When bis(ethylcyclopentadienyl)ruthenium adsorbed on a full inhibitor layer of (dimethylamino)trimethylsilane (bound by SiMe3(NMe2) + H* → SiC3H9* + C2H7N; 0.7 per nm²) on methylated a-SiO2 slab modeling SiOCH, bearing 2.8 Si-CH3 groups and 1.4 OH groups per nm² (in-plane cell area 1.45 nm²) is calculated with r2SCAN+rVV10 (remark: not checked against measurements; one patch of a glass that a learned potential made; the slab may have a lower form), the ΔE_ads for the molecularly adsorbed state (negative = stable) is -0.72 eV.